Q: What does WC give for zirconium niobium carbide (Zr3NbC4) [R-3m, No. 166] (+2% biaxial strain parallel to (0001), zero out-of-plane strain)?
A: The N(E) within ~0.2 eV of EF is 0.282 states/eV per atom.

Task: estimate the LDA result for Sn2SeH2 [C2/m] (remark: doubtful: it includes the strain energy of another functional's geometry).
Answer: enthalpy of formation -0.01 eV per atom

Q: What does PBEsol give for a 2D sheet of InNb2S4ScSe4 (+1% equibiaxial in-plane strain)?
A: The work function Φ is 5.61 eV.

Experimentally, Ag (Fm-3m) at ambient pressure has a plasma energy of 9.2 eV (Drude plasma energy).
Task: estimate the LDA result for face-centered cubic Ag (4.5 GPa).
Answer: N(E) within ~0.2 eV of EF 0.257 states/eV per atom, average electron speed at the Fermi level 14.34 10⁵ m/s, directionally averaged bare plasma frequency 9.355 eV and mean ρ0 × λ over crystal directions 8.161 10⁻¹⁶ Ω m²